Simulation summary

With r2SCAN, we obtain for tetragonal SrWO₄ (space group P4/nbm, #125) an electron density of states mass of 1.4 m_e, an effective density of conduction states at 300 K of 4.3e+19 per cm³, a distance to the next conduction band of 0.34 eV, a hole mass of 3.7 m_e, a hole density of states mass of 12 m_e and an effective density of valence states at 300 K of 9.9e+20 per cm³.

Calculations on rhombohedral CaIn₂P₂ (space group R3̄m, #166) with r2SCAN+rVV10 yield an electron density of states mass of 0.59 m_e, an effective density of conduction states at 300 K of 1.1e+19 per cm³, a distance to the next conduction band of 0.35 eV, a hole mass of 0.22 m_e, a hole density of states mass of 0.40 m_e and an effective density of valence states at 300 K of 6.4e+18 per cm³.

Calculations on triclinic C₄H₈Br₂CdO₄Pb₂ (space group P1̄, #2) with r2SCAN+rVV10 yield an electron density of states mass of 2.0 m_e, an effective density of conduction states at 300 K of 7.2e+19 per cm³, a distance to the next conduction band of 0.34 eV, a hole mass of 3.5 m_e, a hole density of states mass of 5.6 m_e and an effective density of valence states at 300 K of 3.3e+20 per cm³.

With r2SCAN+U, we obtain for monoclinic Mn₂Cr(PO₄)₃ (space group C2/c, #15) an electron density of states mass of 1.1 m_e, an effective density of conduction states at 300 K of 2.9e+19 per cm³, a distance to the next conduction band of its spin of 0.47 eV, a distance to the conduction bottom of the other spin of 0.10 eV, a hole mass of 3.0 m_e and a hole density of states mass of 2.5 m_e.

With r2SCAN+rVV10, we obtain for rhombohedral C₈H₂Ni₂O₆ (space group R3m, #160) an electron density of states mass of 16 m_e, an effective density of conduction states at 300 K of 1.7e+21 per cm³, a distance to the next conduction band of its spin of 0.00 eV, a hole mass of 21 m_e, a hole density of states mass of 12 m_e and an effective density of valence states at 300 K of 1.1e+21 per cm³.

With r2SCAN, we obtain for orthorhombic K₂CdSiO₄ (space group Pca2₁, #29) an electron density of states mass of 0.48 m_e, an effective density of conduction states at 300 K of 8.3e+18 per cm³, a distance to the next conduction band of 0.53 eV, a hole mass of 16 m_e, a hole density of states mass of 12 m_e and an effective density of valence states at 300 K of 1.1e+21 per cm³.

Calculations on triclinic C₁₆H₁₈NO₃P (space group P1̄, #2) with r2SCAN+rVV10 yield an electron density of states mass of 6.6 m_e, an effective density of conduction states at 300 K of 4.2e+20 per cm³, a distance to the next conduction band of 0.04 eV, a hole mass of 19 m_e, a hole density of states mass of 13 m_e and an effective density of valence states at 300 K of 1.1e+21 per cm³.

With r2SCAN+rVV10, we obtain for monoclinic InAl₂Br₈ (space group C2/m, #12) an electron density of states mass of 3.9 m_e, an effective density of conduction states at 300 K of 2e+20 per cm³, a distance to the next conduction band of its spin of 2.62 eV, a hole mass of 8.1 m_e, a hole density of states mass of 11 m_e and an effective density of valence states at 300 K of 8.6e+20 per cm³.

Calculations on tetragonal Tl₃ZnBr₅ (space group I4/mcm, #140) with r2SCAN+rVV10 yield an electron density of states mass of 1.2 m_e, an effective density of conduction states at 300 K of 3.4e+19 per cm³, a distance to the next conduction band of 0.20 eV, a hole mass of 1.7 m_e, a hole density of states mass of 6.3 m_e and an effective density of valence states at 300 K of 4e+20 per cm³.

With r2SCAN, we obtain for monoclinic Na₃BiCd₂O₆ (space group C2/m, #12) an electron density of states mass of 0.34 m_e, an effective density of conduction states at 300 K of 5e+18 per cm³, a distance to the next conduction band of 3.45 eV, a hole mass of 5.4 m_e, a hole density of states mass of 11 m_e and an effective density of valence states at 300 K of 9.2e+20 per cm³.

Calculations on trigonal NaTe₃ (space group P3̄c1, #165) with r2SCAN+rVV10 yield an electron density of states mass of 1.4 m_e, an effective density of conduction states at 300 K of 4.4e+19 per cm³, a distance to the next conduction band of 0.00 eV, a hole mass of 0.77 m_e, a hole density of states mass of 2.1 m_e and an effective density of valence states at 300 K of 7.6e+19 per cm³.

Calculations on Ag2BeSiS4 (space group I-4) with r2SCAN yield an electron density of states mass of 0.27 m_e, an effective density of conduction states at 300 K of 3.5e+18 per cm³, a distance to the next conduction band of 0.14 eV, a hole mass of 1.3 m_e, a hole density of states mass of 3.0 m_e and an effective density of valence states at 300 K of 1.3e+20 per cm³.

Calculations on monoclinic ZnInSnCl₅ (space group C2/c, #15) with r2SCAN+rVV10 yield an electron density of states mass of 5.3 m_e, an effective density of conduction states at 300 K of 3e+20 per cm³, a distance to the next conduction band of 0.01 eV, a hole mass of 2.1 m_e, a hole density of states mass of 3.1 m_e and an effective density of valence states at 300 K of 1.4e+20 per cm³.

With r2SCAN+rVV10, we obtain for orthorhombic Cs₂MnVSe₄ (space group Fddd, #70) an electron density of states mass of 4.6 m_e, an effective density of conduction states at 300 K of 2.5e+20 per cm³, a distance to the next conduction band of its spin of 0.00 eV, a hole mass of 3.6 m_e, a hole density of states mass of 5.3 m_e and an effective density of valence states at 300 K of 3.1e+20 per cm³.

Calculations on rhombohedral NaSbTeS (space group R3m, #160) with r2SCAN+rVV10 yield an electron density of states mass of 0.32 m_e, an effective density of conduction states at 300 K of 4.5e+18 per cm³, a distance to the next conduction band of 0.69 eV, a hole mass of 0.72 m_e, a hole density of states mass of 3.9 m_e and an effective density of valence states at 300 K of 1.9e+20 per cm³.

With r2SCAN+rVV10, we obtain for cubic Fr₂AgGaCl₆ (space group Fm3̄m, #225) an electron density of states mass of 0.29 m_e, an effective density of conduction states at 300 K of 4e+18 per cm³, a distance to the next conduction band of 4.32 eV, a hole mass of 0.93 m_e, a hole density of states mass of 5.6 m_e and an effective density of valence states at 300 K of 3.3e+20 per cm³.

With r2SCAN, we obtain for TlH5P2O8 (space group C2/c) an electron density of states mass of 1.7 m_e, an effective density of conduction states at 300 K of 5.5e+19 per cm³, a distance to the next conduction band of 0.14 eV, a hole mass of 7.6 m_e, a hole density of states mass of 5.4 m_e and an effective density of valence states at 300 K of 3.1e+20 per cm³.

Calculations on trigonal Li₃ScF₆ (space group P3̄c1, #165) with r2SCAN yield an electron density of states mass of 13 m_e, an effective density of conduction states at 300 K of 1.1e+21 per cm³, a distance to the next conduction band of 0.00 eV, a hole mass of 14 m_e, a hole density of states mass of 13 m_e and an effective density of valence states at 300 K of 1.2e+21 per cm³.

With r2SCAN+U, we obtain for farringtonite-type Co3(PO4)2 (space group P21/c) an electron density of states mass of 18 m_e, an effective density of conduction states at 300 K of 1.9e+21 per cm³, a distance to the next conduction band of its spin of 0.00 eV, a hole mass of 8.2 m_e, a hole density of states mass of 7.3 m_e and an effective density of valence states at 300 K of 5e+20 per cm³.

With r2SCAN+rVV10, we obtain for monoclinic Sr₂AuP (space group P2₁/m, #11) an electron density of states mass of 0.91 m_e, an effective density of conduction states at 300 K of 2.2e+19 per cm³, a distance to the next conduction band of 0.33 eV, a hole mass of 0.90 m_e, a hole density of states mass of 1.4 m_e and an effective density of valence states at 300 K of 4.4e+19 per cm³.

With r2SCAN, we obtain for orthorhombic NaBi₃O₄At₂ (space group Amm2, #38) an electron density of states mass of 0.45 m_e, an effective density of conduction states at 300 K of 7.6e+18 per cm³, a distance to the next conduction band of 0.48 eV, a hole mass of 0.79 m_e, a hole density of states mass of 2.3 m_e and an effective density of valence states at 300 K of 8.5e+19 per cm³.

Calculations on triclinic C₁₄H₁₆N₁₀O₈S₂ (space group P1̄, #2) with r2SCAN+rVV10 yield an electron density of states mass of 4.5 m_e, an effective density of conduction states at 300 K of 2.4e+20 per cm³, a distance to the next conduction band of 0.12 eV, a hole mass of 28 m_e, a hole density of states mass of 13 m_e and an effective density of valence states at 300 K of 1.1e+21 per cm³.

Calculations on trigonal CaTiTeO₆ (space group P3̄1c, #163) with r2SCAN yield an electron density of states mass of 1.8 m_e, an effective density of conduction states at 300 K of 6e+19 per cm³, a distance to the next conduction band of 0.00 eV, a hole mass of 7.5 m_e, a hole density of states mass of 17 m_e and an effective density of valence states at 300 K of 1.8e+21 per cm³.

With r2SCAN, we obtain for trigonal CsRbTeF₆ (space group P3, #143) an electron density of states mass of 11 m_e, an effective density of conduction states at 300 K of 9.7e+20 per cm³, a distance to the next conduction band of 0.48 eV, a hole mass of 9.8 m_e, a hole density of states mass of 14 m_e and an effective density of valence states at 300 K of 1.3e+21 per cm³.